Formula & Symmetry & Theory & Result \\
\hline
Dy3Cu4Ge4 (dysprosium copper germanide) & Immm & r2SCAN meta-GGA & elastic tensor component C11 212 GPa; elastic tensor component C12 73.2 GPa; elastic tensor component C13 54.0 GPa; elastic tensor component C22 189 GPa; elastic tensor component C23 55.0 GPa; elastic tensor component C33 218 GPa \\
Y2Co2IrB6 & Cmmm & r2SCAN meta-GGA & elastic tensor component C44 150 GPa; elastic tensor component C55 161 GPa; elastic tensor component C66 148 GPa \\
Ca2ZnF6 & P21/c & r2SCAN meta-GGA & elastic tensor component C11 80.1 GPa; elastic tensor component C12 46.1 GPa; elastic tensor component C13 7.6 GPa; elastic tensor component C22 96.1 GPa; elastic tensor component C23 33.2 GPa; elastic tensor component C33 48.9 GPa \\
TaNiB2 (tantalum nickel boride) & Pnma & r2SCAN meta-GGA & elastic tensor component C44 238 GPa; elastic tensor component C55 168 GPa; elastic tensor component C66 217 GPa \\